{"formula": "monoclinic Ta2S3", "sg": "P21/m", "xc": "r2SCAN meta-GGA", "permittivity at 633 nm (ε1)": 8.1, "permittivity at 633 nm (ε2)": 6.8}
{"formula": "rhombohedral CaAgAu4In2", "sg": "R-3m", "xc": "r2SCAN meta-GGA", "permittivity at 633 nm (ε1)": -17, "permittivity at 633 nm (ε2)": 11}
{"formula": "Ta3Nb3Pd2", "sg": "C2/m", "xc": "r2SCAN meta-GGA", "permittivity at 633 nm (ε1)": -8.4, "permittivity at 633 nm (ε2)": 29}
{"formula": "tetragonal Mg5RhCu4", "sg": "P4/mmm", "xc": "r2SCAN meta-GGA", "permittivity at 633 nm (ε1)": -18, "permittivity at 633 nm (ε2)": 14}
{"formula": "Ba2SrAlO", "sg": "P4/mmm", "xc": "r2SCAN+rVV10", "permittivity at 633 nm (ε1)": 1.5, "permittivity at 633 nm (ε2)": 9.8}
{"formula": "cubic CoRuGaGe", "sg": "F-43m", "xc": "r2SCAN meta-GGA", "permittivity at 633 nm (ε1)": 0.16, "permittivity at 633 nm (ε2)": 19}
{"formula": "tetragonal Fr2In3", "sg": "I4/mmm", "xc": "r2SCAN meta-GGA", "permittivity at 633 nm (ε1)": 1.4, "permittivity at 633 nm (ε2)": 20}
{"formula": "Ta5Ru6Ge", "sg": "Immm", "xc": "r2SCAN meta-GGA", "permittivity at 633 nm (ε1)": 14, "permittivity at 633 nm (ε2)": 30}
{"formula": "Sr2Au2In", "sg": "C2/c", "xc": "r2SCAN meta-GGA", "permittivity at 633 nm (ε1)": -11, "permittivity at 633 nm (ε2)": 11}
{"formula": "LaMgZnIn2", "sg": "I-4m2", "xc": "r2SCAN meta-GGA", "permittivity at 633 nm (ε1)": 0.82, "permittivity at 633 nm (ε2)": 19}
{"formula": "tetragonal FeNiAl2", "sg": "P4/mmm", "xc": "r2SCAN meta-GGA", "permittivity at 633 nm (ε1)": -3.8, "permittivity at 633 nm (ε2)": 17}
{"formula": "monoclinic Pd3Ag2Ga8", "sg": "P2/m", "xc": "r2SCAN meta-GGA", "permittivity at 633 nm (ε1)": -13, "permittivity at 633 nm (ε2)": 24}
{"formula": "tetragonal ScIr4Ga3", "sg": "P4/mmm", "xc": "r2SCAN meta-GGA", "permittivity at 633 nm (ε1)": 8.6, "permittivity at 633 nm (ε2)": 17}
{"formula": "orthorhombic Ta2Ru3Pd3", "sg": "Pmmm", "xc": "r2SCAN meta-GGA", "permittivity at 633 nm (ε1)": 7.3, "permittivity at 633 nm (ε2)": 42}
{"formula": "K2TlTe2", "sg": "Ibam", "xc": "r2SCAN+rVV10", "permittivity at 633 nm (ε1)": 4.0, "permittivity at 633 nm (ε2)": 4.7}
{"formula": "rhombohedral Ta7V6", "sg": "R-3m", "xc": "r2SCAN meta-GGA", "permittivity at 633 nm (ε1)": 2.2, "permittivity at 633 nm (ε2)": 33}
{"formula": "SrLa3Au4", "sg": "P4/mmm", "xc": "r2SCAN meta-GGA", "permittivity at 633 nm (ε1)": -8.7, "permittivity at 633 nm (ε2)": 15}
{"formula": "LiSn2SbTe4", "sg": "P2/m", "xc": "r2SCAN+rVV10", "permittivity at 633 nm (ε1)": -10, "permittivity at 633 nm (ε2)": 27}
{"formula": "YMgRh4In2", "sg": "P4/mmm", "xc": "r2SCAN meta-GGA", "permittivity at 633 nm (ε1)": -2.8, "permittivity at 633 nm (ε2)": 19}
{"formula": "Mg6PdSn2", "sg": "P-62m", "xc": "r2SCAN meta-GGA", "permittivity at 633 nm (ε1)": -7.8, "permittivity at 633 nm (ε2)": 38}
{"formula": "Mg2Ir2Si", "sg": "C2/c", "xc": "r2SCAN meta-GGA", "permittivity at 633 nm (ε1)": 2.7, "permittivity at 633 nm (ε2)": 14}
{"formula": "Mg2PdCu2", "sg": "R-3m", "xc": "r2SCAN meta-GGA", "permittivity at 633 nm (ε1)": -11, "permittivity at 633 nm (ε2)": 6.3}
{"formula": "AgGaSn2", "sg": "P4/mmm", "xc": "r2SCAN meta-GGA", "permittivity at 633 nm (ε1)": -30, "permittivity at 633 nm (ε2)": 32}
{"formula": "orthorhombic Zr4Ni3Rh", "sg": "Pmm2", "xc": "r2SCAN meta-GGA", "permittivity at 633 nm (ε1)": -1.2, "permittivity at 633 nm (ε2)": 22}